{"formula": "Heusler LuPd2In", "sg": "Fm-3m, No. 225", "xc": "DFT-PBE", "ρ [g cm⁻³]": 10.96, "E_coh per atom [eV atom⁻¹]": 4.30, "DOS at the Fermi level [per eV per atom]": 0.47}
{"formula": "MgV6O7", "sg": "R3m, No. 160", "xc": "r2SCAN+U", "ρ [g cm⁻³]": 5.26, "energy relative to competing phases [meV/atom]": 74}
{"formula": "CsDyZnSe3", "sg": "Cmcm, No. 63", "xc": "r2SCAN+rVV10", "ρ [g cm⁻³]": 5.61, "energy relative to competing phases [meV/atom]": -29, "expt.": "density = 5.59 g/cm³ (orthorhombic, 153 K, X-ray density)"}
{"formula": "alpha-Sr2VO4", "xc": "r2SCAN+U", "ρ [g cm⁻³]": 5.16, "energy relative to competing phases [meV/atom]": -20}